Calculated properties

1. Si₀.₅Ge₀.₅(100)-(2×1) with one H per dimer atom and 1.6 Cl per nm² substituted for H, recoil ejection of SiCl from the surface, single trajectory, recoil energy 8.05 eV, whole SiCl group kicked along the outward surface normal, 3 Si–Ge bonds to the surface, group's Si atom 1.94 Å below the topmost atom, 1.22 nm² cell, 0 K: r2SCAN molecular dynamics m(SiCl) within the atomic spheres at t = 10.32 fs 0.00 μB, m(SiCl) within the atomic spheres at t = 23.74 fs 0.00 μB, m(SiCl) within the atomic spheres at t = 36.57 fs 0.00 μB, m(SiCl) within the atomic spheres at t = 54.17 fs 0.10 μB, m(SiCl) within the atomic spheres at t = 73.97 fs 0.00 μB, m(SiCl) within the atomic spheres at t = 98.17 fs 0.00 μB
2. α-cristobalite SiO2(101) with 4.9 Cl per nm², recoil ejection of SiCl from the surface, kick along the outward normal to the group SiCl as a whole, which has 3 Si-O bonds to the surface and whose Si lies 1.88 Å below the highest atom, 1.63 nm² cell at 0 K, one trajectory after a recoil of 39.05 eV: r2SCAN molecular dynamics m(SiCl) within the atomic spheres at t = 4.97 fs 0.00 μB, m(SiCl) within the atomic spheres at t = 10.02 fs 0.00 μB, m(SiCl) within the atomic spheres at t = 15.19 fs 0.36 μB, m(SiCl) within the atomic spheres at t = 21.38 fs 0.15 μB, m(SiCl) within the atomic spheres at t = 27.75 fs 0.01 μB, m(SiCl) within the atomic spheres at t = 33.41 fs 0.00 μB